Calculated properties

- a-InGaZnO$_{4}$ at a low density of 4.75 g/cm³, O atom (neighbours Zn at 1.94 Å (which has 4 O), Ga at 1.95 Å (4 O), In at 2.13 Å (5 O), In at 2.44 Å (5 O); 2.93 Å from the defect) at an O vacancy (charge +1; the missing O was bonded to 1 In and 3 Zn; nearest metals In at 2.1 Å, Zn at 2.1 Å, Zn at 2.4 Å, Zn at 3.0 Å and Zn at 3.1 Å): r²SCAN (remark: a learned potential made the glass; it may ionize in a larger cell; this form is never the stable one in HSE06) net s spin on the atom (in its PAW sphere) 0.008 electrons, net p spin on the atom (in its PAW sphere) 0.028 electrons